Tl₂ZrBr₆ (R3̄)
functional: r2SCAN+rVV10
calculated band gap: 2.88 eV

Pa2AuAl3 (P63/mmc)
functional: r2SCAN
volume: 19.4 Å^3/atom

Cu₂SnSeS₂ (Cc)
functional: HSE06
calculated band gap: 0.56 eV

BaSrInSbO₆ (F4̄3m), (100)-oriented surface
functional: r2SCAN+rVV10
remark: from the mean of two faces 1.2 eV apart; the crystal distorts in a learned potential
depth of the conduction band minimum below the vacuum level in semilocal DFT: 3.14 eV
ionisation energy I at the semilocal level: 5.17 eV

CsC₂N₅ (C2/c), interstitial calcium
functional: r2SCAN
remark: for that concentration alone
binding energy (BE) of one additional Ca atom: 0.53 eV

LaCuGa2 (Cmcm)
functional: r2SCAN
shear modulus: 47 GPa
modulus of elasticity in tension: 119 GPa

inverse spinel dizinc stannate (Imma)
functional: DD-RSH-CAM with spin-orbit coupling
calculated difference between the lowest direct and fundamental band gaps (E_dir − Eg) in DD-RSH-CAM: 0.00 eV

SrLa₂O₄ (Pnma), (001)-oriented surface
functional: r2SCAN
E_vac − E_VBM: 5.32 eV

Ti₃P (Cmcm)
functional: r2SCAN
shear modulus: 72 GPa
modulus of elasticity in tension: 185 GPa

DyCu₃S₃ (R3̄), temperature: 300, doping: 20
functional: a constant relaxation time in r2SCAN
S (n-type, 10²⁰ cm⁻³, 300 K, constant τ): -192 μV K⁻¹
Seebeck coefficient at room temperature and a hole concentration of 10²⁰ cm⁻³ in the constant relaxation time approximation: 141 μV K⁻¹

Ag₃SnSe₄ (I4̄2m), neutral missing silver atom, Ag-rich limit
functional: r2SCAN+rVV10
E_f: 0.99 eV

SrBe₂N₂ (I4/mcm)
functional: r2SCAN
bulk modulus: 113 GPa

CuGeON (Pmc2₁), (100)-oriented surface
functional: r2SCAN+rVV10
surface energy: 1.75 J/m^2

Sb4O(NO3)(PO4)3 (Cm), (010) surface
functional: r2SCAN+rVV10
surface energy: 2.11 J/m^2

ScNb₂Al₄ (I4/mmm), (103)-oriented surface
functional: r2SCAN
surface energy: 2.01 J/m^2

Hf₃Cu₃N (Fd3̄m)
functional: r2SCAN
ρ: 12.20 g cm⁻³
energy above the lowest-energy combination of other phases: 12 meV per atom
cohesive energy per atom: 5.78 eV/atom
DOS at EF: 0.63 per eV per atom